Al7BN8 (Cm), neutral V_{Al}, 4b site (0.34, 0.24, 0.17), under Al-rich conditions by r2SCAN meta-GGA => ΔE_f 8.20 eV
ZnInGeAs3 (Cm), Al on Zn's site by r²SCAN+rVV10 with HSE06 band edges (remark: further charges may be stable) => donor level (1+/0) above E_v 0.30 eV, donor level (1+/0) below E_c 0.00 eV
Zr6C3O2 (C2/m) by r2SCAN meta-GGA => ΔH_f -1.69 eV atom⁻¹
BaY2NiO5 (Immm), (010) surface, ending in 2 O over BaY2NiO by r²SCAN+U => atom-projected moment m of the Ni atoms closest to the surface 1.57 μB
(01-12) Al7Ag2CaSr2 surface (R-3m), AgAl2-terminated, with Sr beneath by r2SCAN meta-GGA => surface energy per unit area 0.83 J m-2
LaSc0.75Rh0.25O3 (Pnma), chemically disordered alloy by r2SCAN meta-GGA => ΔH_f -3.48 eV atom⁻¹
(101) FeZrP surface (Pnma), ZrP-terminated, with Zr beneath by r2SCAN meta-GGA => mean in-plane tensile surface stress 1.4 N/m
(121) Sn2CdBeP4 surface (I-4), terminated by half a layer of P, with Sn beneath, from the bulk band edges by r2SCAN meta-GGA => electron affinity (EA) 4.11 eV
HfS3 (P21/m), (10-1) surface, ending in half a plane of S over Hf, half a plane of S and S, from the bulk band edges by r²SCAN+rVV10 => electron affinity (EA) 4.51 eV
(110) RhSr2F8 surface (C2/m), F-terminated, with Sr beneath, from the bulk band edges by HSE06 hybrid DFT => electron affinity (EA) 5.60 eV
(100) W10O29 surface (P2/m), WO2-terminated, with O and WO beneath by r2SCAN meta-GGA => workfunction 4.66 eV
(110) orthorhombic RuTe2 surface, Te-terminated, with Te and 2 Ru beneath by r2SCAN meta-GGA => workfunction 5.03 eV